DFT results

Calculations on rock-salt RbCl (space group Fm-3m) (at 0.5 GPa) with DFT-PBE yield a bulk modulus of 17 GPa. When RbCl (rocksalt, Fm-3m) at ambient pressure is measured, the bulk modulus is 15.6 GPa (293 K).